Relaxed structures from a DFT study of SiCl4 adsorbed on Si-terminated C54-TiSi2(111) precovered with 3.7 CH3CH(CH3)O per nm²

They can include metastable forms and reference structures, such as a clean host or a free molecule. Learned potentials proposed many of the starting structures, and made any amorphous part.

A slab (C15Cl4H35O5Si49Ti24), relaxed in rev-vdW-DF2 with the first 30 atoms held:
132
Lattice="11.8869 0 0 -3.2621 11.4608 0 0 0 27.5" pbc="T T F"
Si 0.07 2.651 6
Si 6.014 2.651 6
Si 2.945 6.471 6
Si 8.889 6.471 6
Si -0.123 10.292 6
Si 5.82 10.292 6
Si 3.042 1.896 6.934
Si 8.986 1.896 6.934
Si -0.026 5.716 6.934
Si 5.917 5.716 6.934
Si 2.849 9.536 6.934
Si 8.792 9.536 6.934
Ti 5.072 0.384 7.256
Ti 11.016 0.384 7.256
Ti 2.004 4.204 7.256
Ti 7.947 4.204 7.256
Ti -1.065 8.024 7.256
Ti 4.879 8.024 7.256
Ti -0.968 3.448 8.19
Ti 4.975 3.448 8.19
Ti 1.907 7.269 8.19
Ti 7.85 7.269 8.19
Ti -1.162 11.089 8.19
Ti 4.782 11.089 8.19
Si 1.062 1.936 8.512
Si 7.005 1.936 8.512
Si 3.937 5.757 8.512
Si 9.88 5.757 8.512
Si 0.868 9.577 8.512
Si 6.812 9.577 8.512
Si 3.98 1.195 9.441
Si 6.862 5.022 9.447
Si 9.926 1.197 9.454
Si 0.931 5.019 9.453
Si -2.112 8.854 9.461
Si 3.833 8.857 9.459
Si 8.866 3.448 9.699
Si 2.928 3.453 9.707
Si -0.142 7.267 9.726
Si 5.8 7.273 9.729
Si 2.72 11.084 9.745
Si 8.664 11.082 9.739
Si -0.066 2.689 10.517
Si 5.858 2.692 10.535
Si 2.835 6.496 10.531
Si 8.766 6.499 10.525
Si -0.2 10.357 10.673
Si 5.725 10.365 10.67
Ti 1.958 1.199 11.058
Ti 7.878 1.218 11.097
Ti -1.071 4.983 11.102
Ti 4.877 4.982 11.111
Ti 1.823 8.793 11.091
Ti 7.76 8.809 11.095
Ti 7.82 4.238 11.85
Ti 1.897 4.221 11.888
Ti -1.131 8.075 11.921
Ti 4.815 8.086 11.928
Ti 4.917 0.371 12.007
Ti 10.85 0.352 12.002
Si 3.921 2.737 12.201
Si 9.787 2.734 12.182
Si 0.796 6.505 12.218
Si 6.731 6.515 12.231
Si -2.188 10.354 12.164
Si 3.748 10.354 12.181
Si 0.235 2.56 12.855
Si 3.163 6.372 12.872
Si 9.098 6.368 12.865
Si 6.224 2.509 13.019
Si 0.43 9.474 13.434
Si 6.358 9.497 13.457
O 0.642 11.183 13.726
O 6.556 11.215 13.711
H 9.017 1.493 14.44
H 3.283 1.48 14.566
H -1.925 11.378 14.64
O 6.467 2.645 14.682
H 6.745 4.709 14.697
H 4.083 11.132 14.849
C 3.43 0.449 14.936
C 9.343 0.535 14.885
H 1.031 6.952 14.91
O 1.04 9.033 14.917
H 6.905 7.034 14.993
O 6.975 9.112 14.956
H 4.371 4.203 15.226
H 9.259 7.927 15.223
H 11.33 1.284 15.316
H 3.347 7.91 15.266
C 6.506 3.892 15.411
C -1.156 11.356 15.425
H 5.437 0.856 15.642
C 1.216 7.793 15.608
C 4.893 11.342 15.563
C 7.146 7.881 15.666
C 10.504 0.771 15.83
H -1.052 10.325 15.797
C 4.497 0.435 16.015
H 8.591 3.639 15.951
C 5.137 4.164 16.017
Cl 1.34 3.794 16.071
C 2.652 7.747 16.103
C 8.601 7.806 16.095
H 5.176 10.412 16.073
H 7.61 11.279 16.237
H 1.757 0.523 16.257
H 7.759 0.587 16.307
C 7.619 3.8 16.443
H -0.81 7.731 16.377
H 1.4 10.876 16.383
H 5.13 5.128 16.548
H 2.876 6.773 16.564
H 8.825 6.837 16.57
H 5.16 7.899 16.55
H 10.169 1.412 16.662
H 4.865 3.37 16.729
C 0.218 7.719 16.754
H 8.821 8.61 16.816
H 4.152 1.065 16.851
C 6.209 7.863 16.866
H 2.815 8.538 16.854
H 7.679 4.728 17.031
H 7.43 2.964 17.136
H 0.364 6.795 17.331
H 0.357 8.574 17.435
H 6.364 6.948 17.458
H 6.413 8.729 17.515
Si 0.979 3.693 18.073
Cl -0.967 4.186 18.431
Cl 1.32 1.801 18.757
Cl 2.21 4.982 19.066

A slab (C15H35O5Si48Ti24), relaxed in rev-vdW-DF2 with the first 30 atoms held:
127
Lattice="11.8869 0 0 -3.2621 11.4608 0 0 0 27.5" pbc="T T F"
Si 0.07 2.651 6
Si 6.014 2.651 6
Si 2.945 6.471 6
Si 8.889 6.471 6
Si -0.123 10.292 6
Si 5.82 10.292 6
Si 3.042 1.896 6.934
Si 8.986 1.896 6.934
Si -0.026 5.716 6.934
Si 5.917 5.716 6.934
Si 2.849 9.536 6.934
Si 8.792 9.536 6.934
Ti 5.072 0.384 7.256
Ti 11.016 0.384 7.256
Ti 2.004 4.204 7.256
Ti 7.947 4.204 7.256
Ti -1.065 8.024 7.256
Ti 4.879 8.024 7.256
Ti -0.968 3.448 8.19
Ti 4.975 3.448 8.19
Ti 1.907 7.269 8.19
Ti 7.85 7.269 8.19
Ti -1.162 11.089 8.19
Ti 4.782 11.089 8.19
Si 1.062 1.936 8.512
Si 7.005 1.936 8.512
Si 3.937 5.757 8.512
Si 9.88 5.757 8.512
Si 0.868 9.577 8.512
Si 6.812 9.577 8.512
Si 3.979 1.182 9.437
Si 9.933 1.205 9.447
Si 6.86 5.027 9.446
Si 0.928 5.015 9.453
Si -2.121 8.849 9.451
Si 3.827 8.856 9.456
Si 2.925 3.442 9.708
Si 8.855 3.453 9.714
Si -0.148 7.266 9.701
Si 5.797 7.277 9.72
Si 2.712 11.085 9.739
Si 8.676 11.08 9.736
Si -0.054 2.689 10.53
Si 2.826 6.506 10.526
Si 8.757 6.477 10.54
Si 5.878 2.723 10.558
Si -0.21 10.342 10.682
Si 5.741 10.356 10.662
Ti 7.887 1.198 11.049
Ti 1.972 1.19 11.056
Ti -1.088 4.979 11.102
Ti 4.842 5.002 11.074
Ti 1.814 8.79 11.088
Ti 7.762 8.804 11.097
Ti 1.914 4.224 11.891
Ti 7.831 4.222 11.939
Ti -1.157 8.06 11.882
Ti 4.808 8.075 11.921
Ti 4.914 0.32 12.015
Ti 10.882 0.357 11.979
Si 9.83 2.711 12.135
Si 3.927 2.737 12.195
Si 0.792 6.502 12.157
Si 6.736 6.514 12.196
Si -2.178 10.348 12.18
Si 3.76 10.331 12.156
Si 6.28 2.292 12.887
Si 0.278 2.555 12.875
Si 3.143 6.393 12.877
Si 9.093 6.428 12.892
Si 0.336 9.404 13.444
Si 6.378 9.523 13.428
O 6.593 11.241 13.694
O 0.671 11.074 13.767
O 7.074 3.449 13.892
H 9.134 1.549 14.408
H 3.5 1.408 14.631
H 6.427 5.249 14.645
H 1.427 0.022 14.707
H 0.562 6.793 14.664
C 9.435 0.585 14.859
O 0.802 8.842 14.949
O 6.956 9.146 14.949
H 4.187 11.166 14.857
C 3.553 0.363 14.984
H 4.611 3.614 15.09
C 6.686 4.256 15.052
H 5.014 7.226 15.143
H 7.512 7.173 15.196
H 11.438 1.303 15.262
H 8.776 4.734 15.374
C 0.616 7.525 15.496
C -1.075 11.409 15.497
H 5.608 0.531 15.614
H -1.535 7.707 15.587
C 4.979 11.44 15.57
C 10.614 0.801 15.788
C 5.481 3.672 15.762
H 2.745 7.279 15.76
C 6.969 7.964 15.752
C 7.914 4.349 15.94
H -1.066 10.384 15.893
C 4.643 0.216 16.027
C 5.553 7.5 16.063
H 5.258 10.551 16.15
H 5.706 2.671 16.153
H 7.709 11.302 16.184
H 1.899 0.631 16.311
H 7.832 0.732 16.263
H 8.173 3.355 16.338
C -0.697 7.47 16.26
C 1.825 7.203 16.356
H 1.462 10.632 16.355
H 10.304 1.445 16.626
H 5.21 4.317 16.611
H 4.992 8.304 16.565
H -0.861 6.461 16.669
H 5.568 6.628 16.736
H 7.723 5.023 16.79
H 1.751 6.179 16.754
H 8.713 8.743 16.779
H 4.408 0.852 16.895
C 7.737 8.306 17.023
H -0.69 8.188 17.096
H 1.896 7.906 17.202
H 7.9 7.406 17.635
H 7.168 9.034 17.623
